Simulation summary

crystal; space group; method; remark; energy above competing phases [meV/atom]
Zr2TaC2; C2/c, no. 15; r2SCAN; with spin-orbit coupling; 53
ordered Hg0.5Zn0.5Te0.75Se0.25; C2, no. 5; r²SCAN+rVV10; with spin-orbit coupling; 41
Nd3AlO6; Cmc21; r2SCAN; -; 18